Computed values

Task: estimate the HSE06 result for orthorhombic ZrVWSi6 (No. 42) (remark: doubtful: it includes the strain energy of another functional's geometry).
Answer: formation energy -0.33 eV per atom

Q: What does r²SCAN give for ScPO4 (P21/c)?
A: The formation energy is -2.72 eV per atom.

Q: What does vdW-DF3-opt2 give for HfTiS4 (P2/m) (remark: doubtful: it includes the strain energy of another functional's geometry)?
A: The formation energy is -1.60 eV per atom.

Task: estimate the HSE06 result for tetragonal Ta10CoRh (No. 139).
Answer: formation energy -0.08 eV per atom

Q: What does TM give for rhombohedral In2Ga5Sb7 (No. 160) (remark: doubtful: it includes the strain energy of another functional's geometry)?
A: The formation energy is -0.05 eV per atom.

Q: What does SCAN+rVV10 give for trigonal Rb2InScS4 (No. 164)?
A: The formation energy is -1.60 eV per atom.

Task: estimate the PBEsol result for monoclinic AgVF6 (No. 12).
Answer: formation energy -2.32 eV per atom

In the lab, SeO2 (P42/mbc) shows a formation enthalpy of -230 kJ/mol (298 K).
Task: estimate the r2SCAN+D3(BJ) result for downeyite (selenium(IV) oxide).
Answer: formation energy -0.73 eV per atom

Task: estimate the LAK result for WRuNi2 (I-4m2).
Answer: formation energy 0.04 eV per atom

Task: estimate the r²SCAN result for Hf2GaP (P63/mmc) (remark: doubtful).
Answer: formation energy -0.91 eV per atom

Task: estimate the RPA@r2SCAN result for tetragonal TiPd (No. 129).
Answer: formation energy -0.53 eV per atom

Task: estimate the r²SCAN result for HfTaWMo (Cmm2).
Answer: formation energy 0.06 eV per atom

Q: What does HSE06 give for cubic Li2PtIn (No. 216)?
A: The formation energy is -0.64 eV per atom.

Q: What does r²SCAN give for rhombohedral ZrTiNSe (No. 160)?
A: The formation energy is -1.55 eV per atom.

Task: estimate the PBEsol result for orthorhombic Sr2CdP2 (No. 36).
Answer: formation energy -0.94 eV per atom

Q: What does MACE-MPA-0 (machine-learned potential) give for Mg2LiAg (Fm-3m)?
A: The formation energy is -0.21 eV per atom.